First-principles data

[r2SCAN meta-GGA] HfCu₂TeSe₂ (C2/m): electron effective mass along b = 0.37 m_0, m_e* at 6° from [101] = 1.2 m_0, m_e* at 20° from c = 4.2 m_0
[r²SCAN+rVV10] MgGdKTe₃ (Cmcm): electron effective mass along [001] = 13 m_0, electron effective mass along the a axis = 22 m_0
[r²SCAN+rVV10] C₁₁H₁₁N₃ (C2): m_e* (4° from c*) = 2.3 m_0, electron mass 4° off the a-axis = 6.0 m_0, electron effective mass along b = 13 m_0
[r²SCAN+rVV10] Rb8Sb2Se (Immm): electron effective mass along the a axis = 0.19 m_0, electron effective mass along [001] = 0.21 m_0, electron effective mass along b = 0.23 m_0
[r2SCAN meta-GGA] Li2Ti6O13 (C2/m): electron mass 2° off the a-axis = 6.7 m_0, electron effective mass along b = 7.3 m_0
[r2SCAN meta-GGA] AgYSe₂ (Cm): CB effective mass m_e* at 2° from the a* direction = 0.19 m_0, effective mass of electrons in the plane perpendicular to that direction = 0.31 m_0
[r²SCAN+rVV10] OsAgCl₅ (C2/c): m_e* (5° from c*) = 8.3 m_0, electron effective mass along b = 16 m_0, electron mass 5° off the a-axis = 19 m_0
[r²SCAN+U+rVV10] MnLiRbBr₄ (P2₁/m): electron effective mass along b = 0.51 m_0, m_e* at 7° from [101̄] = 0.53 m_0, m_e* at 12° from [101] = 0.63 m_0
[r2SCAN meta-GGA] Al₃Ca₃N₅ (P1̄): m_e* at 18° from [111] = 0.35 m_0, m_e* at 16° from [11̄0] = 0.38 m_0, m_e* at 5° from [111̄] = 0.49 m_0
[r2SCAN meta-GGA] Y₃NS₃ (Pnma): electron effective mass along b = 0.28 m_0, electron effective mass along [001] = 0.96 m_0, electron effective mass along the a axis = 1.3 m_0
[r²SCAN+rVV10] Sb₅O₇I (P6̄2c): ab-plane effective electron mass = 0.61 m_0, electron effective mass along [001] = 1.1 m_0
[r2SCAN meta-GGA] EuBaLiO₃ (Cmcm): electron effective mass along the a axis = 4.1 m_0, electron effective mass along b = 7.9 m_0, electron effective mass along [001] = 12 m_0
[r²SCAN+U] La2NiCoO6 (R-3): ab-plane effective electron mass = 1.2 m_0, electron effective mass along [001] = 0.93 m_0
[r²SCAN+rVV10] VFeCs₂S₄ (Fddd): electron effective mass along the a axis = 0.65 m_0
[r²SCAN+rVV10] Cs2UAs2S6 (C2/m): electron effective mass along b = 31 m_0, m_e* at 2° from c = 41 m_0
[r2SCAN meta-GGA] TaNpTlO₆ (Imma): electron effective mass along b = 2.0 m_0, electron effective mass along [001] = 4.9 m_0, electron effective mass along the a axis = 10 m_0
[r2SCAN meta-GGA] InAgLi₂Cl₆ (R3): ab-plane effective electron mass = 0.57 m_0, electron effective mass along [001] = 0.56 m_0
[r²SCAN+U+rVV10] TiCaNaCl₆ (C2/c): electron effective mass along the a axis = 7.4 m_0, electron effective mass along b = 8.7 m_0
[r²SCAN+rVV10] PaCu₂Li₂Te₄ (C2/m): electron effective mass along b = 2.5 m_0, CB effective mass m_e* at 11° from the a* direction = 10 m_0, m_e* at 11° from c = 23 m_0
[r2SCAN meta-GGA] sodium aluminum fluoride (Na₃AlF₆) (Immm): electron effective mass along b = 0.59 m_0, electron effective mass along [001] = 0.60 m_0, electron effective mass along the a axis = 0.60 m_0
[r2SCAN meta-GGA] Ca₂SrS₃ (Immm): electron effective mass along the a axis = 0.43 m_0, electron effective mass along b = 0.43 m_0, electron effective mass along [001] = 0.44 m_0
[r²SCAN+rVV10] AmO2F2 (R-3m): ab-plane effective electron mass = 7.5 m_0
[r2SCAN meta-GGA] Au₃LaF₁₂ (R3̄c): ab-plane effective electron mass = 12 m_0, electron effective mass along [001] = 5.9 m_0
[r2SCAN meta-GGA] HfScLiS₄ (Imma): electron effective mass along the a axis = 0.35 m_0, electron effective mass along b = 0.56 m_0, electron effective mass along [001] = 0.82 m_0
[r²SCAN+rVV10] h-boron nitride: ab-plane effective electron mass = 0.46 m_0, electron effective mass along [001] = 2.7 m_0
[r2SCAN meta-GGA] Ca₂PN₃ (Cmce): electron effective mass along b = 0.41 m_0, electron effective mass along [001] = 0.67 m_0, electron effective mass along the a axis = 1.1 m_0
[r²SCAN+rVV10] C₁₃H₁₆N₄O₂ (P1̄): CB effective mass m_e* at 5° from the a* direction = 1.4 m_0, m_e* at 17° from [011] = 3.7 m_0, m_e* at 16° from [011̄] = 9.0 m_0
[r²SCAN+rVV10] NH₄NO₃-II: ab-plane effective electron mass = 2.7 m_0, electron effective mass along [001] = 1.9 m_0
[r2SCAN meta-GGA] WScBiO₆ (P3̄1c): ab-plane effective electron mass = 0.87 m_0, electron effective mass along [001] = 0.58 m_0
[r²SCAN+rVV10] MgCa₃Se₄ (P4/mmm): ab-plane effective electron mass = 0.29 m_0, electron effective mass along [001] = 11 m_0
[r²SCAN+rVV10] Ca₂Ba₂As₂O (I4/mmm): ab-plane effective electron mass = 0.19 m_0, electron effective mass along [001] = 1.2 m_0
[r²SCAN+U] Na4NiPd3O8 (C2/m): m_e* at 25° from [101] = 0.41 m_0, m_e* at 13° from [101̄] = 0.94 m_0, electron effective mass along b = 1.1 m_0